With DFT (r2SCAN), we obtain for an O atom (bonded to 1 In and 2 Ga; 3.65 Å from the defect) at an O vacancy holding one H (charge -1; as H on metal; the missing O was bonded to 4 In; nearest metals In at 2.0 Å, In at 2.1 Å, In at 2.3 Å, In at 2.4 Å and In at 3.8 Å) in amorphous In-Ga mixed oxide with a molar In-to-Ga ratio of 1:1 (remark: not checked against measurements; a learned potential made the glass; it may ionize in a larger cell; metals trap two of the electrons, and in HSE06 such forms are almost never as stable as charge +1; without the cell's charged background, about 0.2 eV higher per unit of positive charge; with the core hole its sign may differ) an O 1s BE shift (initial state only) vs. mean O BE of the defect-free film of -0.29 eV and a defect-induced initial-state shift in the O 1s binding energy of the same atom of -0.34 eV.
With DFT (r2SCAN), we obtain for an O atom (neighbours Zn at 1.94 Å (which has 5 O), In at 2.10 Å (6 O), In at 2.14 Å (6 O), In at 2.28 Å (5 O)) in amorphous In-Zn mixed oxide with a molar In-to-Zn ratio of 1:2 (defect-free, quenched sample 5) (remark: not checked against measurements; a learned potential made the glass) an O 1s BE shift (initial state only) vs. mean O BE of the defect-free film of -0.33 eV.
With DFT (r2SCAN), we obtain for an O atom (bonded to 2 Ga and 1 Zn; 2.95 Å from the defect) at an O vacancy (charge 0; the missing O was bonded to 2 Ga and 1 Zn; nearest metals Ga at 1.5 Å, Ga at 1.6 Å, Zn at 3.3 Å, Ga at 3.3 Å and Ga at 3.5 Å) in amorphous Ga-Zn mixed oxide with a molar Ga-to-Zn ratio of 2:1 (remark: not checked against measurements; a learned potential made the glass; with the core hole its sign may differ) an O 1s BE shift (initial state only) vs. mean O BE of the defect-free film of -0.48 eV and a defect-induced initial-state shift in the O 1s binding energy of the same atom of -0.31 eV.
With DFT (r2SCAN), we obtain for an O atom (bonded to 1 In and 3 Zn; 3.48 Å from the defect) at an O vacancy (charge 0; the missing O was bonded to 1 In and 2 Zn; nearest metals Zn at 1.7 Å, In at 1.8 Å, Zn at 2.4 Å, In at 3.5 Å and In at 3.5 Å) in amorphous In-Zn mixed oxide with a molar In-to-Zn ratio of 2:1 (remark: not checked against measurements; a learned potential made the glass; includes a lasting rearrangement of the glass; with the core hole its sign may differ) an O 1s BE shift (initial state only) vs. mean O BE of the defect-free film of 0.16 eV and a defect-induced initial-state shift in the O 1s binding energy of the same atom of -0.35 eV.
Calculations on an O atom (bonded to 2 In and 1 Ga; 2.51 Å from the defect) at interstitial H (charge -1; as H on metal; nearest metals In at 1.8 Å, In at 2.6 Å, In at 2.9 Å, In at 3.0 Å and In at 3.1 Å) in amorphous In-Ga-Zn oxide (In:Ga:Zn = 10:1:1) with DFT (r2SCAN) (remark: not checked against measurements; a learned potential made the glass; the structure isn't a minimum in HSE06; usually not the lowest form at this charge; without the cell's charged background, about 0.2 eV higher per unit of positive charge; with the core hole its sign may differ) yield an O 1s BE shift (initial state only) vs. mean O BE of the defect-free film of -0.43 eV and a defect-induced initial-state shift in the O 1s binding energy of the same atom of 0.00 eV.
Calculations on an O atom (bonded to 2 In and 2 Ga; 3.15 Å from the defect) at an O vacancy (charge +2; the missing O was bonded to 3 Ga; nearest metals Ga at 1.7 Å, Ga at 2.1 Å, Ga at 2.2 Å, Ga at 2.5 Å and Ga at 3.3 Å) in amorphous In-Ga mixed oxide with a molar In-to-Ga ratio of 1:5 with DFT (r2SCAN) (remark: not checked against measurements; a learned potential made the glass; without the cell's charged background, about 0.2 eV higher per unit of positive charge; with the core hole its sign may differ) yield an O 1s BE shift (initial state only) vs. mean O BE of the defect-free film of 0.09 eV and a defect-induced initial-state shift in the O 1s binding energy of the same atom of 0.01 eV.
With DFT (r2SCAN), we obtain for an O atom (bonded to 2 Ga and 1 Zn; 3.04 Å from the defect) at interstitial H (charge -1; as a hydroxyl; nearest metals Ga at 2.4 Å, Zn at 2.5 Å, Zn at 2.5 Å, Ga at 2.6 Å and Ga at 2.7 Å) in amorphous Ga-Zn mixed oxide with a molar Ga-to-Zn ratio of 5:1 (remark: not checked against measurements; a learned potential made the glass; metals trap two of the electrons; includes a lasting rearrangement of the glass; without the cell's charged background, about 0.2 eV higher per unit of positive charge; with the core hole its sign may differ) an O 1s BE shift (initial state only) vs. mean O BE of the defect-free film of -0.36 eV and a defect-induced initial-state shift in the O 1s binding energy of the same atom of -0.55 eV.
Calculations on an O atom (bonded to 1 In and 3 Zn; 3.83 Å from the defect) at an O vacancy holding one H (charge -1; as H on metal; the missing O was bonded to 1 In and 2 Zn; nearest metals Zn at 1.9 Å, Zn at 2.0 Å, In at 2.4 Å, In at 2.7 Å and Zn at 2.8 Å) in amorphous In-Ga-Zn oxide (In:Ga:Zn = 5:1:6) with DFT (r2SCAN) (remark: not checked against measurements; a learned potential made the glass; metals trap two of the electrons, and in HSE06 such forms are almost never as stable as charge +1; without the cell's charged background, about 0.2 eV higher per unit of positive charge; with the core hole its sign may differ) yield an O 1s BE shift (initial state only) vs. mean O BE of the defect-free film of -0.24 eV and a defect-induced initial-state shift in the O 1s binding energy of the same atom of 0.01 eV.
Calculations on an O atom (bonded to 3 Ga; 3.96 Å from the defect) at an O vacancy holding one H (charge +1; as H on metal; the missing O was bonded to 3 Ga; nearest metals Ga at 1.7 Å, Ga at 1.9 Å, Ga at 2.8 Å, Ga at 2.9 Å and Ga at 3.2 Å) in Ga2O3 in the amorphous state with DFT (r2SCAN) (remark: not checked against measurements; a learned potential made the glass; without the cell's charged background, about 0.2 eV higher per unit of positive charge; with the core hole its sign may differ) yield an O 1s BE shift (initial state only) vs. mean O BE of the defect-free film of 0.55 eV and a defect-induced initial-state shift in the O 1s binding energy of the same atom of 0.09 eV.
Calculations on an O atom (bonded to 1 Ga and 2 Zn; 3.29 Å from the defect) at an O vacancy holding one H (charge -1; as H on metal; the missing O was bonded to 4 Zn; nearest metals Zn at 1.7 Å, Zn at 2.0 Å, Zn at 2.3 Å, Zn at 2.7 Å and Zn at 3.3 Å) in amorphous Ga-Zn mixed oxide with a molar Ga-to-Zn ratio of 1:2 with DFT (r2SCAN) (remark: not checked against measurements; a learned potential made the glass; it may ionize in a larger cell; metals trap two of the electrons, and in HSE06 such forms are almost never as stable as charge +1; includes a lasting rearrangement of the glass; without the cell's charged background, about 0.2 eV higher per unit of positive charge; with the core hole its sign may differ) yield an O 1s BE shift (initial state only) vs. mean O BE of the defect-free film of -0.02 eV and a defect-induced initial-state shift in the O 1s binding energy of the same atom of -0.23 eV.
Calculations on an O atom (bonded to 3 In; to 4 In without the defect; 3.42 Å from the defect) at interstitial H (charge +1; as a hydroxyl; nearest metals In at 2.4 Å, In at 2.6 Å, Ga at 2.8 Å, In at 2.8 Å and In at 3.0 Å) in amorphous In-Ga mixed oxide with a molar In-to-Ga ratio of 3:1 with DFT (r2SCAN) (remark: not checked against measurements; a learned potential made the glass; includes a lasting rearrangement of the glass; without the cell's charged background, about 0.2 eV higher per unit of positive charge; with the core hole its sign may differ) yield an O 1s BE shift (initial state only) vs. mean O BE of the defect-free film of -0.53 eV and a defect-induced initial-state shift in the O 1s binding energy of the same atom of -0.82 eV.
Calculations on an O atom (bonded to 4 Zn; 2.94 Å from the defect) at interstitial H (charge -1; as H on metal; nearest metals Zn at 1.6 Å, Zn at 1.7 Å, Zn at 2.4 Å, Zn at 2.4 Å and Zn at 3.0 Å) in amorphous Ga-Zn oxide (Ga:Zn = 1:5) with DFT (r2SCAN) (remark: not checked against measurements; a learned potential made the glass; usually not the lowest form at this charge; without the cell's charged background, about 0.2 eV higher per unit of positive charge; with the core hole its sign may differ) yield an O 1s BE shift (initial state only) vs. mean O BE of the defect-free film of -0.48 eV and a defect-induced initial-state shift in the O 1s binding energy of the same atom of 0.13 eV.
With DFT (r2SCAN), we obtain for an O atom (of a hydroxyl; neighbours Ga at 1.95 Å (which has 4 O), In at 2.20 Å (5 O), In at 2.35 Å (6 O); H at 0.990 Å; 0.99 Å from the defect) at interstitial H (charge +1; as a hydroxyl; nearest metals Ga at 2.4 Å, In at 2.5 Å, In at 2.8 Å, In at 2.9 Å and In at 3.0 Å) in amorphous In-Ga-Zn oxide (In:Ga:Zn = 3:2:1) (remark: not checked against measurements; a learned potential made the glass; without the cell's charged background, about 0.2 eV higher per unit of positive charge; with the core hole its sign may differ) an O 1s BE shift (initial state only) vs. mean O BE of the defect-free film of 1.39 eV and a defect-induced initial-state shift in the O 1s binding energy of the same atom of 1.78 eV.
Calculations on an O atom (bonded to 3 In and 1 Zn; 3.68 Å from the defect) at interstitial H (charge -1; as a hydroxyl; nearest metals Zn at 2.4 Å, Zn at 2.4 Å, Zn at 2.5 Å, In at 2.5 Å and In at 3.1 Å) in amorphous In-Zn mixed oxide with a molar In-to-Zn ratio of 5:1 with DFT (r2SCAN) (remark: not checked against measurements; a learned potential made the glass; metals trap two of the electrons, and in HSE06 such forms are almost never as stable as charge +1; includes a lasting rearrangement of the glass; without the cell's charged background, about 0.2 eV higher per unit of positive charge; with the core hole its sign may differ) yield an O 1s BE shift (initial state only) vs. mean O BE of the defect-free film of 0.58 eV and a defect-induced initial-state shift in the O 1s binding energy of the same atom of -0.08 eV.
Calculations on an O atom (bonded to 1 In and 2 Zn; 1.73 Å from the defect) at interstitial H (charge +1; as a hydroxyl; nearest metals Zn at 2.5 Å, Zn at 2.5 Å, In at 2.7 Å, In at 2.7 Å and In at 2.7 Å) in amorphous In-Ga-Zn oxide (In:Ga:Zn = 1:1:2) with DFT (r2SCAN) (remark: not checked against measurements; a learned potential made the glass; includes a lasting rearrangement of the glass; without the cell's charged background, about 0.2 eV higher per unit of positive charge; with the core hole its sign may differ) yield an O 1s BE shift (initial state only) vs. mean O BE of the defect-free film of -0.10 eV and a defect-induced initial-state shift in the O 1s binding energy of the same atom of 0.55 eV.
Calculations on an O atom (bonded to 3 In and 1 Ga; 3.67 Å from the defect) at two interstitial H from a split H2 (charge 0; as one H on metal and a hydroxyl; the metals nearest to either H are In at 1.7 Å, Ga at 2.5 Å, In at 2.7 Å, In at 2.8 Å and In at 3.0 Å) in amorphous In-Ga mixed oxide with a molar In-to-Ga ratio of 2:1 with DFT (r2SCAN) (remark: not checked against measurements; a learned potential made the glass; with the core hole its sign may differ) yield an O 1s BE shift (initial state only) vs. mean O BE of the defect-free film of 0.65 eV and a defect-induced initial-state shift in the O 1s binding energy of the same atom of 0.14 eV.
Calculations on an O atom (bonded to 2 In and 2 Zn; 3.85 Å from the defect) at an O vacancy holding one H (charge -1; as H on metal; the missing O was bonded to 2 In, 1 Ga and 1 Zn; nearest metals In at 1.7 Å, Zn at 2.2 Å, Ga at 2.3 Å, In at 3.1 Å and Ga at 3.4 Å) in amorphous In-Ga-Zn oxide (In:Ga:Zn = 2:3:1) with DFT (r2SCAN) (remark: not checked against measurements; a learned potential made the glass; it may ionize in a larger cell; metals trap two of the electrons, and in HSE06 such forms are almost never as stable as charge +1; without the cell's charged background, about 0.2 eV higher per unit of positive charge; with the core hole its sign may differ) yield an O 1s BE shift (initial state only) vs. mean O BE of the defect-free film of -0.13 eV and a defect-induced initial-state shift in the O 1s binding energy of the same atom of 0.28 eV.
With DFT (r2SCAN), we obtain for an O atom (bonded to 1 In, 2 Ga and 1 Zn; 3.09 Å from the defect) at interstitial H (charge -1; as a hydroxyl; nearest metals Ga at 2.3 Å, In at 2.7 Å, Zn at 2.7 Å, In at 2.9 Å and In at 3.0 Å) in amorphous In-Ga-Zn oxide (In:Ga:Zn = 2:1:3) (remark: not checked against measurements; a learned potential made the glass; the structure isn't a minimum in HSE06; it may ionize in a larger cell; metals trap two of the electrons, and in HSE06 such forms are almost never as stable as charge +1; without the cell's charged background, about 0.2 eV higher per unit of positive charge; with the core hole its sign may differ) an O 1s BE shift (initial state only) vs. mean O BE of the defect-free film of 0.64 eV and a defect-induced initial-state shift in the O 1s binding energy of the same atom of -0.04 eV.
With DFT (r2SCAN), we obtain for an O atom (bonded to 1 In and 3 Ga; 2.56 Å from the defect) at interstitial H (charge -1; as H on metal; nearest metals Ga at 1.7 Å, In at 1.9 Å, Ga at 3.0 Å, Ga at 3.3 Å and In at 3.3 Å) in amorphous In-Ga oxide (In:Ga = 1:2) (remark: not checked against measurements; a learned potential made the glass; usually not the lowest form at this charge; without the cell's charged background, about 0.2 eV higher per unit of positive charge; with the core hole its sign may differ) an O 1s BE shift (initial state only) vs. mean O BE of the defect-free film of 0.71 eV and a defect-induced initial-state shift in the O 1s binding energy of the same atom of -0.35 eV.
With DFT (r2SCAN), we obtain for an O atom (bonded to 1 In, 1 Ga and 2 Zn; 3.56 Å from the defect) at an O vacancy holding one H (charge -1; as H on metal; the missing O was bonded to 1 In and 2 Ga; nearest metals Ga at 1.9 Å, Ga at 2.0 Å, In at 2.3 Å, In at 3.0 Å and Zn at 3.5 Å) in amorphous In-Ga-Zn oxide (In:Ga:Zn = 2:1:1) (remark: not checked against measurements; a learned potential made the glass; it may ionize in a larger cell; metals trap two of the electrons, and in HSE06 such forms are almost never as stable as charge +1; without the cell's charged background, about 0.2 eV higher per unit of positive charge; with the core hole its sign may differ) an O 1s BE shift (initial state only) vs. mean O BE of the defect-free film of 0.03 eV and a defect-induced initial-state shift in the O 1s binding energy of the same atom of -0.16 eV.
With DFT (r2SCAN), we obtain for an O atom (bonded to 4 Zn; 2.80 Å from the defect) at an O vacancy holding one H (charge +1; as H on metal; the missing O was bonded to 1 In, 1 Ga and 2 Zn; nearest metals Ga at 1.8 Å, Zn at 2.0 Å, In at 2.5 Å, Zn at 2.6 Å and Ga at 3.2 Å) in amorphous In-Ga-Zn oxide (In:Ga:Zn = 1:1:4) (remark: not checked against measurements; a learned potential made the glass; without the cell's charged background, about 0.2 eV higher per unit of positive charge; with the core hole its sign may differ) an O 1s BE shift (initial state only) vs. mean O BE of the defect-free film of 0.24 eV and a defect-induced initial-state shift in the O 1s binding energy of the same atom of 0.30 eV.
Calculations on an O atom (neighbours Zn at 1.92 Å (which has 3 O), Zn at 1.99 Å (3 O), Zn at 2.01 Å (4 O), Zn at 2.09 Å (4 O); 2.86 Å from the defect) at an O vacancy holding one H (charge -1; as H on metal; the missing O was bonded to 1 Ga and 2 Zn; nearest metals Ga at 1.8 Å, Zn at 1.9 Å, Zn at 2.5 Å, Ga at 2.9 Å and Zn at 3.4 Å) in amorphous mixed oxide of indium, gallium and zinc in the atomic proportions 1:3:6 with DFT (r2SCAN) (remark: not checked against measurements; a learned potential made the glass; it may ionize in a larger cell; metals trap two of the electrons, and in HSE06 such forms are almost never as stable as charge +1; without the cell's charged background, about 0.2 eV higher per unit of positive charge; with the core hole its sign may differ) yield an O 1s BE shift (initial state only) vs. mean O BE of the defect-free film of 0.33 eV and a defect-induced initial-state shift in the O 1s binding energy of the same atom of 0.33 eV.
Calculations on an O atom (bonded to 1 In, 1 Ga and 2 Zn; 3.99 Å from the defect) at an O vacancy with one H 2.2 Å away (charge -1; as H on metal; the missing O was bonded to 1 In, 1 Ga and 2 Zn; the metals nearest to the vacant site are Ga at 1.7 Å, Zn at 1.8 Å, Zn at 2.3 Å, In at 2.4 Å and Zn at 2.9 Å) in amorphous InGaZnO4 quenched at 3 K/ps with DFT (r2SCAN) (remark: not checked against measurements; a learned potential made the glass; metals trap two of the electrons, and in HSE06 such forms are almost never as stable as charge +1; without the cell's charged background, about 0.2 eV higher per unit of positive charge; with the core hole its sign may differ) yield an O 1s BE shift (initial state only) vs. mean O BE of the defect-free film of -0.03 eV and a defect-induced initial-state shift in the O 1s binding energy of the same atom of -0.42 eV.
Calculations on an O atom (bonded to 2 Ga and 2 Zn; 2.60 Å from the defect) at an O vacancy with one H 2.2 Å away (charge -1; as H on metal; the missing O was bonded to 1 Ga and 3 Zn; the metals nearest to the vacant site are Zn at 1.5 Å, Zn at 1.9 Å, Zn at 2.1 Å, Ga at 2.3 Å and Ga at 3.4 Å) in amorphous Ga-Zn mixed oxide with a molar Ga-to-Zn ratio of 1:1 with DFT (r2SCAN) (remark: not checked against measurements; a learned potential made the glass; the structure isn't a minimum in HSE06; metals trap two of the electrons; without the cell's charged background, about 0.2 eV higher per unit of positive charge; with the core hole its sign may differ) yield an O 1s BE shift (initial state only) vs. mean O BE of the defect-free film of 0.24 eV and a defect-induced initial-state shift in the O 1s binding energy of the same atom of 0.60 eV.